DFT results

Formula  Symmetry  Functional  Formation energy [eV per atom]
RhPtSi  F4̄3m  DFT-r2SCAN  -0.9
ZnSbAs  P4₁2₁2  DFT-r2SCAN  -0.2
TaFeRuIn  F4̄3m  r2SCAN+rVV10  -0.1
Tl₂Te₂O₇  Imma  DFT-r2SCAN  -0.9
As₃Cl₇  P1̄  rev-vdW-DF2  -0.7
ZnSi₇P₂  P4̄m2  DFT-HSE06  -0.1
RbAsP₂O₇  P1̄  DFT-r2SCAN  -2.1
CuPt-type PtAg  -  DFT-r2SCAN  -0.1